Calculated properties

When CuPt-ordered GaAlAs2 (R3m) is calculated with r2SCAN, the ε_∞ is 9.80, the ionic dielectric constant is 2.01, the refr. index is 3.13, the optical birefringence is 0.026, the sub-bandgap reflectance is 0.266 and the optical polarizability is 16.3 Å³ per formula unit. We ran r2SCAN+SOC on conduction-band electrons in Hg4Te3S (P-4m2) (remark: The undoped crystal's own electrons and holes change the coefficient by 10 μV/K or more up to 10¹⁸ per cm³ at 300 K, up to 10¹⁹ at 600 K and up to 10¹⁹ at 900 K, and the second set's often at heavier doping and lower temperature too. Those values hang on the gap, and on giving electrons and holes the same relaxation time. r2SCAN usually makes a gap too narrow. HSE06 gives these bands a gap of 0.02 eV) and found that its peak thermoelectric power factor per relaxation time at room temperature for a thermopower magnitude of 100 μV/K or more is 1.4 ×10¹⁰ W/(m K² s). We ran HSE06+SOC on holes in Ca3Ga2P4 (C2/c) and found that its 300 K Seebeck coefficient when doped to 1e+18 carriers per cubic centimeter is 367 μV K⁻¹, its 300 K Seebeck coefficient when doped to 1e+19 carriers per cubic centimeter is 181 μV K⁻¹ and its 300 K Seebeck coefficient when doped to 1e+20 carriers per cubic centimeter is 58 μV K⁻¹. When conduction-band electrons in InV3O9 (C2/c) is calculated with HSE06+SOC, the 900 K Seebeck coefficient when doped to 1e+18 carriers per cubic centimeter is -758 μV K⁻¹, the 900 K Seebeck coefficient when doped to 1e+19 carriers per cubic centimeter is -560 μV K⁻¹, the 900 K Seebeck coefficient when doped to 1e+20 carriers per cubic centimeter is -361 μV K⁻¹ and the 900 K Seebeck coefficient when doped to 1e+21 carriers per cubic centimeter is -163 μV K⁻¹.